(100)-oriented SrZnAsF surface [P4/nmm, #129], d_slab = 6.1 Å by vdW-DF-C09 (remark: doubtful: it includes the strain energy of another functional's geometry) → surface energy 1.05 J/m²
(100)-oriented NbSn2 surface [I4/mmm, #139], d_slab = 5.4 Å by HSEsol → density of states within about 0.2 eV of the Fermi level 0.482 states/eV per atom
RhCoAl2 [Fm-3m, #225], neutral Rh-on-Al antisite, cell size N_atoms = 32 by DFT-PBEsol → density of states within about 0.4 eV of the Fermi level 0.501 states/eV per atom
triiron aluminide [I4/mmm, #139], substitutional Ga impurity at the Al site, 1 out of 8 by DFT-HSE06 (remark: doubtful: the cells may be in different spin or electronic states, so their differences needn't come from the stated change) → density of states within about 0.4 eV of the Fermi level 0.371 states/eV per atom, spin polarisation near the Fermi level -35.03 %, net spin moment of the cell 64.8 μB, largest spin moment on one atom 2.925 μB
(100)-oriented HfMn2P2 surface [I4/mmm, #139], d_slab = 3.8 Å by PBEsol+SOC → work function 4.47 eV
Li2ZnSi [F-43m] by DFT-r2SCAN → computed widest gap near the Fermi level 0.485 eV, computed gap between filled and empty levels 0.485 eV
Ni3Ge [P63/mmc, #194], neutral Ge-on-Ni antisite, cell size N_atoms = 24 by r2SCAN+rVV10 → density of states within about 0.4 eV of the Fermi level 0.618 states/eV per atom
Ca4Cu [P-1], Li substituting for Cu, 1 in 6 by DFT-HSE06 → density of states within about 0.4 eV of the Fermi level 0.759 states/eV per atom
Ir2ZnAl [P4/mmm, #123] by rev-vdW-DF2 → density of states within about 0.4 eV of the Fermi level 0.316 states/eV per atom
Ni6In2SnSb [P-6m2] by MS1 → density of states within about 0.2 eV of the Fermi level 0.572 states/eV per atom
Ta2MoAlN2 [P4/nmm], neutral Al vacancy, 48-atom cell by r2SCAN+D3(BJ) → density of states within about 0.4 eV of the Fermi level 0.264 states/eV per atom
(010)-oriented La2NiRuO6 surface [P21/c, #14], d_slab = 11.3 Å by DFT-HSE06 → computed band gap 1.88 eV
LiCaCoH6, (110) film, about 9 Å thick, with F for the outermost H by DFT-PBEsol → ionization energy 5.11 eV
MgScGa6 [P4/mmm, #123], substitutional Ge impurity at the Ga site (site 1 of 2), 1 out of 24 by DFT-r2SCAN → density of states within about 0.4 eV of the Fermi level 0.370 states/eV per atom
(001)-oriented ordered Mg0.5Zn0.5O surface [I41/amd, #141], d_slab = 8.5 Å by PET-OMat-S (machine-learned potential) → surface energy 0.69 J/m²
SrFeRhAs2 [I-4m2], (100) surface, 4.0 Å film by DFT-HSE06 → largest spin moment on one atom 3.106 μB
(001)-oriented r-TiAl2 surface, d_slab = 18.1 Å by WC (remark: doubtful: it includes the strain energy of another functional's geometry) → surface energy 1.74 J/m²
La8CoPd3 [R-3m, #166] by WC (remark: doubtful: it includes the strain energy of another functional's geometry) → energy of mixing from La2Pd and La2Co in the R-3m structure -8.727 meV/atom
(110)-oriented Zr4NiZn3 surface [P4/mmm, #123], d_slab = 6.9 Å by DFT-r2SCAN → work function 4.01 eV
ZrAu6Ag [C2/m, #12], neutral Au monovacancy (next to 2 Ag, 8 Au and 2 Zr), 32-atom simulation cell, with respect to the elemental phases by SevenNet-0 (machine-learned potential) → formation energy 0.67 eV
SrPb3Zr4Se12 [Pm, #6] by DFT-r2SCAN → density 6.130 g/cm³, mean distance to the nearest neighbour 2.713 Å, lattice constant a 9.442 Å, lattice constant b 3.965 Å, lattice constant c 14.63 Å, β of the conventional cell 90.23 °
(101)-oriented La5YAg4 surface [P4/mmm, #123], d_slab = 11.0 Å by HISS → computed band gap 0.00 eV
NbRu2RhAl2 [P4mm], (110) surface, 6.5 Å film by DFT-HSE06 (remark: doubtful: it includes the strain energy of another functional's geometry) → surface energy 2.33 J/m²
(100)-oriented RuCoNi surface [C2/m, #12], d_slab = 5.2 Å by DFT-r2SCAN → work function 4.33 eV
AlOCl, neutral O vacancy in a sheet, 24-atom cell, from the pure elements by DFT (LDA) (remark: doubtful: it includes the strain energy of another functional's geometry) → formation energy 6.94 eV
(110)-oriented IrNi3CuAl5 surface [P4mm, #99], d_slab = 8.2 Å by HISS (remark: doubtful: it includes the strain energy of another functional's geometry) → surface energy 1.83 J/m²
V4CrCo [P4/mmm, #123] by PET-OMat-S (machine-learned potential) → volume 12.5 Å³ per atom
AuInSb [F-43m] by r2SCAN+SOC (remark: doubtful: it includes the strain energy of another functional's geometry) → formation energy -0.08 eV per atom
Nb2Sb12Te21 [R-3, #148], widely separated impurity pair by DFT-HSE06 (remark: doubtful) → computed widest gap near the Fermi level 0.642 eV, computed gap between filled and empty levels 0.642 eV
(11-20)-oriented CaCu3 surface [R-3m, #166], d_slab = 6.2 Å by PET-MAD-S 1.6 (machine-learned potential) → surface energy 1.25 J/m²
V9Zn2Si16 [C2, #5], middle one of the dopant pairs by BEEF-vdW (remark: doubtful: it includes the strain energy of another functional's geometry) → interaction energy of the pair (negative for attraction) 0.136 eV
(11-20)-oriented potassium hexafluorobromate surface [R-3m, #166], d_slab = 11.5 Å by DFT-HSE06 → ionization energy 8.95 eV